Compound & Space group & Method & Energy of mixing from MgSiP2 and MgPbP2 in the I-42d structure [meV/atom] \\
\hline
Mg2PbSiP4 & I-4 & B3LYP & 6.738 \\